Simulation summary

Ti$_{2}$NbSi$_{2}$ [P4/mbm] by AM05 -> mean atomic volume 15.0 Å3/atom
Cd$_{4}$ZnSeTe$_{4}$ [I$\bar{4}$m2] by PBEsol -> hole effective mass m$_{h}$* harmonically averaged over directions 0.143 m_e, VRH shear modulus G 15.72 GPa, isotropic Young's modulus in the Voigt–Reuss–Hill (VRH) scheme 42.22 GPa, elastic stiffness c11 70.32 GPa, elastic stiffness c12 25.76 GPa
SrPbSSe [P4/mmm] by PET-OMat-S (machine-learned potential) -> enthalpy of formation -1.32 eV per atom
RbAlSi [P$\bar{6}$m2], at the lattice parameters of CsAlSi by PET-MAD-S 1.6 (machine-learned potential) (remark: without LO-TO splitting) -> highest Γ-point phonon frequency 432 cm^-1
RhPt$_{2}$Cu [Pmmm] by PBEsol -> transverse sound velocity v$_{t}$ of the polycrystalline aggregate 2.332 km/s, elastic Debye temperature θ$_{D}$ 325.0 K
KNa$_{2}$Ag$_{3}$SbP [R3m] by BEEF-vdW -> effective mass of electrons 0.28 m_e
Ti$_{5}$MoCo$_{4}$ [P4/mmm], under biaxial strain of +0.75% in the (110) plane by r2SCAN+rVV10 -> mean atomic volume 13.4 Å3/atom
LiCuSc$_{2}$Se$_{4}$ [I$\bar{4}$2m] by r2SCAN+D3(BJ)-ATM -> calculated minimum direct band gap 1.777 eV
thortveitite (Sc$_{2}$Si$_{2}$O$_{7}$) [C2/m], under biaxial strain of -1.5% in the (100) plane by r2SCAN+D3(BJ)-ATM -> total (electronic + ionic) dielectric constant 9.6
GaAl2As3 [P3m1], +0.8% biaxial strain in the (11-20) plane by PBEsol+D3 -> mean atomic volume 23.0 Å3/atom
Co$_{2}$RhNi$_{3}$Cd$_{6}$ [Immm] by r²SCAN -> mass density 9.678 g/cm^3, average nearest-neighbor distance 2.693 Å, a-axis lattice constant 4.430 Å, lattice parameter b 6.239 Å, lattice parameter c 13.30 Å, average Cd-site bond length (14 nearest neighbors) 2.890 Å
KLiBe2Sb2 [P-3m1] by mBEEF -> effective mass of electrons 0.38 m_e
ScPOTeSe2 [P1], on the lattice of AlPOTeSe2 by TM -> calculated minimum direct band gap 1.095 eV
Ti$_{2}$Mo$_{2}$C$_{3}$ [C2/m], under biaxial strain of +2.25% in the (001) plane by AM05 -> mean atomic volume 11.5 Å3/atom
AsSeI [P2$_{1}$/m] by r2SCAN+D3(BJ) -> Γ-point frequency of the computational cell's topmost phonon branch 248.9 cm^-1
D022 VNi$_{3}$, under biaxial strain of +0.75% in the (001) plane by MEAM (force field) -> energy difference ΔE with respect to the unstrained lattice 1.414 meV atom⁻¹, average in-plane normal stress (+ tensile, − compressive) 2.445 GPa